Computed values

Compound; Space group; Case; Theory; Result
ordered ZnSn0.125Ge0.875TeO6; P312; -; r²SCANh; magnetic moment 0.0 μB/atom
K10O3I4; I4/mmm; -; DFT (r2SCAN); formation energy -1.5 eV/atom
LaMgHg; P-62m; -; r²SCAN+rVV10, with faces that a learned potential relaxed and DFT didn't; formation energy of a 5 nm particle, from slabs that a learned potential relaxed and DFT didn't -0.269 eV per atom
half-Heusler ZrNiSn; F-43m; neutral Ni vacancy; DFT (r2SCAN); change of the net moment by a vacancy 0.00 μB